Simulation summary

gaseous NbF5(PH3), name: pentafluoro(phosphine)niobium by G0W0@ωB97X-D3(BJ)//ωB97X-D3(BJ) (remark: not checked against measurements) -> BE of occupied level 1 (levels counted from the highest, degeneracies grouped) 12.0 eV, BE of occupied level 2 (levels counted from the highest, degeneracies grouped) 14.1 eV, BE of occupied level 3 (levels counted from the highest, degeneracies grouped) 14.7 eV, BE of occupied level 4 (levels counted from the highest, degeneracies grouped) 14.8 eV, BE of occupied level 5 (levels counted from the highest, degeneracies grouped) 15.3 eV, BE of occupied level 6 (levels counted from the highest, degeneracies grouped) 15.5 eV
SiO₂ (amorphous, OH coverage 4.1 nm⁻²), reaction O-H* + O-Y(MeCp)2* → (O)2Y(MeCp)* + MeCpH (later ligand exchange; following O-H* + Y(MeCp)3 → O-Y(MeCp)2* + MeCpH; the grafted Y is bonded to one O and one OH of the surface), 1.45 nm² supercell by transition-state theory on r²SCAN+rVV10 (remark: this method missed its lab check on barriers; one patch of a glass that a learned potential made; the products lie above the transition state) -> lg k (k in s⁻¹) from the initial state at 100 °C 3.9, lg k (k in s⁻¹) from the initial state at 200 °C 5.7, lg k (k in s⁻¹) from the initial state at 300 °C 6.8, lg k (k in s⁻¹) from the initial state at 400 °C 7.6
titanium disilicide (space group Cmcm), unsupported (110) film with a thickness of 0.8 nm, made, 14-layer slab, Si-terminated on both sides, outermost Si–Si interlayer spacing 0.40 Å before relaxation by RPBE on rescaled r²SCAN geometries -> density of states at the Fermi level 0.616 states/(eV atom)
monoclinic zirconia (space group P2₁/c), manganese on the zirconium site (Mn_Zr), spin state with total moment 3 μB for defect charge 0 and 4 μB for defect charge -1 by HSE06 (remark: the host also self-traps holes; such energies were too low in their lab check) -> vertical photoluminescence energy for hole capture at charge -1 0.65 eV, vertical absorption energy for exciting a valence band electron to the defect at charge 0 3.27 eV
regular As-As bond with added NH near the interface of Al2O3 on As-terminated In0.5Ga0.5As(001), interface 1 (Al₂O₃ on the upper As-terminated In₀.₅Ga₀.₅As(001) face), 1.2 Å into the In₀.₅Ga₀.₅As by HSE06 (remark: one site in one model; one charge is only metastable; a lower structure may be missing; the passivant doesn't stay bonded at the defect; includes a wider rearrangement of the stack; this method missed its lab check) -> Fermi level position above the In₀.₅Ga₀.₅As VBM where the stable charge state changes between +2 and +1 -0.30 eV
single Bi adatom on diamond(111) with one H on each top C atom by HSE06+D3(BJ)//r²SCAN+rVV10 (remark: the same calculation in r2SCAN+rVV10 missed its lab check on metal adatoms) -> adatom binding energy relative to the free atom (negative = bound) -0.301 eV
electrode reaction [MoO₂F(OH)(H₂O)₂](aq) + e⁻ → [MoOF(OH)₃(H₂O)]⁻(aq) by ωB97M-V/C-PCM//B3LYP-D4 with no outer waters and a literature proton hydration energy (remark: the same calculation in ωB97M-V/SMD missed its lab check) -> E° vs SHE 0.07 V
HZO (space group Pc), complex of lanthanum on the zirconium site and scandium on the hafnium site (La_Zr–Sc_Hf), polar orthorhombic phase, Hf and Zr in alternate (001) planes, charge 0, atom: O with 1 O at 1.49 Å, 1 Sc at 2.14 Å, 1 Zr at 2.15 Å and 1 La at 2.55 Å, 2.1 Å from the defect by PBEsol ΔSCF on r²SCAN geometries (remark: such values missed their lab check; less sure, as charge may have moved towards the hole) -> O 1s binding energy shift with respect to the corresponding site in the pristine bulk 2.76 eV, O 1s binding energy minus its site-averaged value in the defect-free lattice 2.54 eV